1. WTaC [P$\bar{3}$m1], $\mathrm{v_{Ta}}^{×}$ (site 1 of 2), 48-atom host supercell: hybrid DFT (HSE06) density of states within about 0.4 eV of the Fermi level 0.325 states/eV per atom